{"formula": "Cl_Cu defect 2.1 Å below the Cu(111) surface", "xc": "rev-vdW-DF2", "remark": "this method missed its lab check on pure metals", "Cl_Cu defect formation energy with chemical potentials fixed by gas-phase HCl minus ½ H₂ for Cl and the elemental solid for Cu [eV]": 2.02, "impurity segregation energy, E(this site) − E(same site type 4.1 Å deep) [eV]": -0.16}
{"formula": "an intermediate of the gas-phase insertion HfF4 + SiCl2 → Hf(SiCl2F)F3", "case": "singlet, with both the old and the new bonds", "xc": "PW6B95-D3(BJ)//ωB97X-D3(BJ)", "remark": "not checked against measurements", "relative enthalpy ΔH at 298 K (isolated reactants taken as zero) [kJ mol⁻¹]": -102.2}
{"formula": "elementary step MoF₆* → MoF₅* + F* on F-covered Mo(110) with 7.1 preadsorbed F atoms per nm²", "case": "1.12 nm² of surface per periodic cell", "xc": "harmonic transition-state theory on RPBE//rev-vdW-DF2", "remark": "the layer rearranges into a higher form than its reference, and a lower one may exist; it may split as it lands; no saddle, as the path falls straight to the products; further bonds break past the saddle", "log10 of the site-normalized backward rate constant in s⁻¹ at unit coverages, 300 °C": -2.9}
{"formula": "trisilylamine adsorbed on hydroxylated monoclinic HfO2(-111), with 2.3 terminal OH and 2.3 bridging OH per nm²", "case": "adsorbed as the whole molecule, 0.76 per square nanometre", "xc": "r²SCAN+rVV10", "net QTAIM charge of the adsorbate [e]": 0.18, "vacuum energy level shift on adsorption [eV]": 0.18}
{"formula": "amorphous In-Zn oxide (In:Zn = 1:1)", "case": "Zn atom (bonded to 4 O; to 5 O without the defect; 1.91 Å from the defect) at an O vacancy (charge 0; the missing O was bonded to 1 In and 3 Zn; nearest metals Zn at 1.4 Å, Zn at 1.8 Å, Zn at 1.9 Å, In at 2.3 Å and Zn at 3.0 Å)", "xc": "LAK on r²SCAN geometries", "remark": "such values missed their lab check; a learned potential made the glass", "zinc-67 quadrupolar coupling C_Q [MHz]": 6.6}
{"formula": "the reaction Ta(NH3)I3* → Ta(NH3)I2* + I* on N-terminated ε-TaN(10-11)", "xc": "optB88-vdW//rev-vdW-DF2", "remark": "the same calculation in rev-vdW-DF2 missed its lab check; the saddle has no imaginary mode on a rigid slab", "activation barrier relative to the adsorbed reactant [eV]": 0.03}
{"formula": "3-atom Rh cluster adsorbed on Si(111) whose top Si atoms each carry one CH₃", "case": "best structure from the search, no reaction with the substrate", "xc": "rev-vdW-DF2", "remark": "the same calculation in r2SCAN+rVV10 missed its lab check; may include a change of the surface itself", "ΔE per atom relative to bulk metal [eV]": 3.28, "average energy per atom needed to remove all atoms of the cluster from the surface to vacuum as free atoms [eV]": 2.83}
{"formula": "aqueous cleavage of the Sn-O bond of Sn(CH3)(OH)2-OSn(OH)2CH3 (a cluster model of a tin-oxo resist) by acid hydrolysis with H3O⁺", "case": "with 3 extra water molecules treated explicitly, 1 mol L⁻¹ etchant, via hydrolysis", "xc": "LC-ωPBE-D3(BJ)/SMD//B3LYP-D4", "remark": "this method missed its lab check; the change with temperature is unreliable; rough, as its top isn't a saddle; the metal has fewer neighbors than in many solids, so may react far more easily than its film; the metal may hold too few waters; ωB97M-V's barriers on metals are below measured ones; forms with a further bridge, which can be much lower, were left out", "per-bond log10 TST rate (rate in s⁻¹) for 1 M etchant at T = 80 °C": 11.0, "per-bond log10 TST rate (rate in s⁻¹) for 1 M etchant at T = 160 °C": 10.7}
{"formula": "aqueous cleavage of the B-O bond of B(OH)2-OPO(OH)2 (a cluster model of borophosphosilicate glass) by HF", "case": "with 3 extra explicit water molecules and 1 M etchant, via an associative route", "xc": "ωB97M-V/SMD//B3LYP-D4", "remark": "this method missed its lab check", "reactant complex (RC) electronic energy relative to infinitely separated reactants [kJ mol⁻¹]": -60.2, "electronic energy ΔE of transition state 1 (hydrogen transfer and B–F bond formation) referenced to the free reactants [kJ mol⁻¹]": -32.4, "electronic energy of the adduct intermediate relative to the separated reactants [kJ mol⁻¹]": -79.0, "electronic energy ΔE of the second TS (rupture of the B–O bond) measured from the separated reactants [kJ mol⁻¹]": -62.0, "product complex (PC) electronic energy relative to infinitely separated reactants [kJ mol⁻¹]": -73.9}
{"formula": "vacancy-compensated Ga-doped Pca2₁ ZrO₂, Ga on 6.25% of cation sites and vacancies on 1.56% of O sites", "case": "(001)-oriented film, ε = +2% (biaxial), one Zr₃₀Ga₂O₆₃ special quasirandom structure, monodomain, x1 along the long cell axis, x3 along P referenced to fluorite", "xc": "r2SCAN", "remark": "not checked against measurements; the polar phase is strongly distorted", "piezoelectric stress constant e33 [C/m2]": -1.76, "piezoelectric stress constant e31 [C/m2]": -2.69, "piezoelectric stress constant e32 [C/m2]": -1.98, "piezoelectric stress constant e15 [C/m2]": -0.51, "piezoelectric stress constant e24 [C/m2]": 0.79}
{"formula": "the reaction Me-amd* + O* → CH3NC(CH3)NCH2* + OH* on Rh(111)", "case": "Me-amd: N,N'-dimethylacetamidinate", "xc": "rev-vdW-DF2", "remark": "this method missed its lab check", "activation energy relative to the separately adsorbed reactants [eV]": 1.15}
{"formula": "aqueous-phase F⁻ attack that cleaves the Si–N bond of the SiN_x model cluster Si(OH)₃-NHSiH₃", "case": "1 further explicit water, etchant at 1 mol/L, associative path", "xc": "ωB97M-V/SMD//B3LYP-D4", "remark": "this method missed its lab check; with so few waters the separated reactants lie too high, so the etchant seems too reactive", "product complex (PC) electronic energy relative to infinitely separated reactants [kJ mol⁻¹]": -74.1}
{"formula": "the aqueous cleavage of the Si-O bond of Si(OH)2F-OSiH3 (a cluster model of SiO2) by water", "case": "3 further explicit waters, in pure water, associative path", "xc": "DLPNO-CCSD(T)/CBS//B3LYP-D4 plus ωB97M-V/SMD solvation", "remark": "this method missed its lab check", "relative Gibbs energy of the pre-reactive complex (25 °C, separated reactants as zero) [kJ mol⁻¹]": 13.0, "Gibbs free energy of the first transition state (Si-O bond formation) relative to the separated reactants at 25 °C [kJ mol⁻¹]": 39.0, "Gibbs free energy of the first intermediate (adduct) relative to the separated reactants at 25 °C [kJ mol⁻¹]": 33.1, "Gibbs free energy of the second intermediate (adduct) relative to the separated reactants at 25 °C [kJ mol⁻¹]": 57.8, "G_rel of the 3rd TS (H transfer, T = 25 °C, zero at separated reactants) [kJ mol⁻¹]": 61.4, "G(INT3, adduct) − G(separated reactants) at 25 °C [kJ mol⁻¹]": 58.2}
{"formula": "Ni₂Si", "sg": "#62", "case": "Ge_{Ni} defect, Ni 4c site with nearest-neighbor Si at 2.29 Å", "xc": "r2SCAN", "remark": "not checked against measurements", "formation energy above that of the most favorable Ge site, at the Ni-rich extreme where the formation energy of a native defect falls to zero [eV]": 3.61, "formation energy above that of the most favorable Ge site, at the Si-rich extreme where the formation energy of a native defect falls to zero [eV]": 0.25, "formation energy relative to the most stable Ge site, at the midpoint of the chemical potential range [eV]": 1.93}
{"formula": "isolated neutral B–Sb diatomic system", "case": "lowest electronic state found, relative to the separated-atom limit", "xc": "scalar-relativistic PBE0", "remark": "not checked against measurements", "interatomic potential at 1.5 Å [eV]": 2.961, "interatomic potential at 1.6 Å [eV]": 0.691, "interatomic potential at 1.8 Å [eV]": -1.669, "interatomic potential at 2 Å [eV]": -2.468}
{"formula": "aqueous conversion of [Zr(C3H2O4)(OH)2(H2O)4] (dodecahedral, singlet, ligand bound by 2 carboxyl O) to [Zr(C3H2O4)(OH)2(H2O)3] (capped trigonal prismatic, singlet, ligand bound by 2 carboxyl O)", "case": "balanced by liquid water; ligand, in any protonation state: malonate", "xc": "ωB97M-V/SMD//B3LYP-D4 with 12 explicit outer waters and a learned potential's vibrations", "remark": "not checked against measurements; unsure by about 10 kJ/mol", "ΔG⦵ at 25 °C [kJ mol⁻¹]": 19.0}
{"formula": "gas-phase ion-pair formation e⁻ + GeCl(OMe) → Ge(OMe)⁺ + Cl⁻ + e⁻", "xc": "CCSD(T)//ωB97X-D3(BJ)", "remark": "not checked against measurements", "thermodynamic energy threshold E_thr at 0 K [eV]": 7.21}
{"formula": "reaction Ru(EtCp)(dmpd)* + H* → Ru(EtCp)* + Hdmpd* on Ru(0001)", "case": "Hdmpd: 2,4-dimethyl-1,3-pentadiene, dmpd: 2,4-dimethylpentadienyl", "xc": "harmonic transition-state theory on r²SCAN+rVV10//rev-vdW-DF2", "remark": "the same calculation in rev-vdW-DF2 missed its lab check on barriers; an adsorbed state has a lower form, perhaps behind a barrier; the path may rise further; only an estimate, as no saddle converged", "log10 of the forward rate constant in site⁻¹ s⁻¹ at 200 °C and unit coverages": 0.9, "log10 of the forward rate constant in site⁻¹ s⁻¹ at 300 °C and unit coverages": 2.8, "log10 of the forward rate constant in site⁻¹ s⁻¹ at 400 °C and unit coverages": 4.2}
{"formula": "cubic zinc-blende (F-43m) Al₀.₆₇Sc₀.₃₃N with 12.5% O on the anion sublattice and compensating cation vacancies on 4.17% of cation sites", "case": "fully relaxed, single Al₃₀Sc₁₆N₄₂O₆ SQS", "xc": "r²SCAN+rVV10", "remark": "not checked against measurements", "ΔE vs. wurtzite (B4) [meV per formula unit]": 105.9}
{"formula": "ZrO₂ + 3.12 at.% Ca (cation basis), orthorhombic Pbca, antipolar, with 1.56% of O sites empty to balance the dopant charge", "case": "lattice-matched to the polar phase's (001) plane under +3% biaxial strain, own minimum-energy orientation, cation disorder from a single Zr₃₁CaO₆₃ SQS", "xc": "HSE06 on r²SCAN+rVV10 geometries", "remark": "not checked against measurements", "energy relative to the polar o-phase (Pca2_1) film [meV per formula unit]": -16.2}
{"formula": "GaN", "case": "Zn_{Ga}–Hᵢ, charge 0, C3v symmetry, local vibrational mode: the 3rd highest of 3, mostly of atoms other than the defect's H, in a phonon gap", "xc": "HSE06 at r²SCAN's lattice", "remark": "its lab check passed, but had no case like this", "vibrational frequency in the harmonic approximation [cm^-1]": 504}
{"formula": "hydroxylated MgO(111), with 13.1 bridging OH per nm²", "case": "etch step *Mg + *OH + HCl(g) → *Mg-Cl + H2O(g) (HCl turning OH into H2O), computational cell spanning 0.91 nm² in the surface plane", "xc": "r²SCAN+rVV10", "highest occupied level of the slab relative to the vacuum level before reaction [eV]": -3.82, "vacuum-aligned LUMO level of the starting slab [eV]": -0.59, "E_HOMO of the reacted slab (E_vac = 0, any gas product removed) [eV]": -4.76, "vacuum-aligned lowest unoccupied level of the product slab, free of gaseous products [eV]": -1.48}
{"formula": "a-In–Ga–Zn–O with cation ratio In:Ga:Zn = 1:3:6", "case": "Zn atom (bonded to 4 O; 2.96 Å from the defect) at an O vacancy (charge 0; the missing O was bonded to 1 In and 2 Zn; nearest metals Zn at 1.6 Å, Zn at 1.7 Å, In at 1.9 Å, Zn at 3.0 Å and Zn at 3.0 Å)", "xc": "r2SCAN", "remark": "such values missed their lab check; a learned potential made the glass", "zinc-67 quadrupolar coupling C_Q [MHz]": -18.3, "electric field gradient asymmetry parameter": 0.09}
{"formula": "amorphous Al₂O₃ surface with an OH density of 7.2 nm⁻²", "case": "reaction O-H* + PH3 → O-PH2* + H2, 10 Pa gas pressure, 1.11 nm² cell", "xc": "transition-state theory on rev-vdW-DF2//r²SCAN+rVV10", "remark": "this method missed its lab check on sticking probabilities; includes a surface proton's move; one patch of a glass that a learned potential made; other bonds change too; the slab has a lower form", "lg(r_net / s⁻¹) per site, competing pathways excluded, T = 150 °C": -21.6, "lg(r_net / s⁻¹) per site, competing pathways excluded, T = 250 °C": -17.4, "lg(r_net / s⁻¹) per site, competing pathways excluded, T = 350 °C": -14.5, "lg(r_net / s⁻¹) per site, competing pathways excluded, T = 450 °C": -12.4}